Calculated properties

r2SCAN meta-GGA gives monoclinic SmCN₂Cl (space group P2₁/m, #11) an E_form of -1.40 eV per atom.
r2SCAN meta-GGA predicts that monoclinic NiScEr (space group Pm, #6) has an E_form of -0.33 eV per atom.
r2SCAN+rVV10 gives CsRbAl6O4N4 (space group C222) an E_form of -2.10 eV per atom.
r2SCAN+rVV10 predicts that hexagonal Th₃Sb₂F₆ (space group P6̄2m, #189) has an E_form of -3.29 eV per atom.
r2SCAN meta-GGA predicts that Ti4ReN5 (space group I4/m) has an E_form of -1.44 eV per atom.
r2SCAN meta-GGA predicts that Sc2WOs3 (space group P-3m1) has an E_form of -0.39 eV per atom.
r2SCAN meta-GGA predicts that monoclinic IrK₃O₅ (space group C2/m, #12) has an E_form of -1.32 eV per atom.
r2SCAN+U gives triclinic Mn₁₇Mg₁₃O₄₈ (space group P1̄, #2) an E_form of -2.24 eV per atom.
r2SCAN meta-GGA gives trigonal CdCaSrF₆ (space group P3̄m1, #164) an E_form of -3.65 eV per atom.
HSEsol predicts that tetragonal Zn₁₅Cd₈Mg₈SiTe₃₂ (space group P4̄, #81) has an E_form of -0.62 eV per atom.
HSE06+D3 predicts that tetragonal Al₃TlP₄S₁₆ (space group P4̄, #81) has an E_form of -0.56 eV per atom.
r2SCAN meta-GGA gives trigonal AlZn₂Nb (space group P3m1, #156) an E_form of -0.16 eV per atom.
r2SCAN+rVV10 predicts that trigonal Al₃MgAs₃Te (space group P3m1, #156) has an E_form of -0.62 eV per atom.
r2SCAN+rVV10 predicts that TeSe2 (space group C2) has an E_form of -0.01 eV per atom.
r2SCAN meta-GGA gives monoclinic Nd₁₁As₁₂Se₁₁ (space group Pm, #6) an E_form of -1.62 eV per atom.
r2SCAN meta-GGA gives tetragonal Cr₂SiB₂ (space group P4̄m2, #115) an E_form of -0.29 eV per atom.